{"compound": "Ca2Ni6GeC", "space_group": "#166", "method": "r2SCAN", "mean Bader charge (Ca) [e]": 1.34, "mean Bader charge (Ni) [e]": -0.18, "mean Bader charge (Ge) [e]": -0.48, "mean Bader charge (C) [e]": -1.09}
{"compound": "BaScTe2F", "space_group": "#123", "method": "r2SCAN+rVV10 shifted to the HSE06 gap", "calculated onset above band gap [eV]": 0.71, "onset of direct absorption at 10 per μm [eV]": 2.05, "direct absorption at 589 nm [per μm]": 11, "efficiency of an ideal solar cell 0.5 μm thick by direct absorption [%]": 14.0}
{"compound": "Rb(H2SO4)(HSO4)", "space_group": "#14", "method": "r2SCAN", "mean Bader charge (Rb) [e]": 0.93, "mean Bader charge (H) [e]": 0.67, "mean Bader charge (S) [e]": 4.04, "mean Bader charge (O) [e]": -1.38}
{"compound": "Y2Rh3PtIn2", "space_group": "#156", "method": "r2SCAN", "permittivity at 633 nm (ε1)": -5.9, "permittivity at 633 nm (ε2)": 20}
{"compound": "USeF", "space_group": "#187", "method": "HSE06", "calculated band gap [eV]": 0.0}
{"compound": "La2Ni4AgSb3", "space_group": "#115", "method": "r2SCAN", "unscreened plasma energy of free electrons [eV]": 3.22, "least unscreened plasma energy over polarisations [eV]": 1.88, "lowest plasmon [eV]": 13.76, "sunlight absorbed by an opaque piece [%]": 49, "daylight through a 10 nm film [%]": 31, "width of hyperbolic range [eV]": 0.00}
{"compound": "K3AgZn2F9", "space_group": "#164", "method": "r2SCAN", "field gradient Vzz (Ag) [×10²¹ V/m²]": -0.46, "field gradient's asymmetry (Ag)": 0.00, "field gradient Vzz (Zn) [×10²¹ V/m²]": 0.06, "field gradient's asymmetry (Zn)": 0.00, "quadrupole coupling size (Zn) [MHz]": 0.183, "highest NQR line (Zn) [MHz]": 0.055}
{"compound": "NbTeI3", "space_group": "#13", "method": "r2SCAN+rVV10", "mean Bader charge (Nb) [e]": 1.42, "mean Bader charge (Te) [e]": -0.12, "mean Bader charge (I) [e]": -0.43}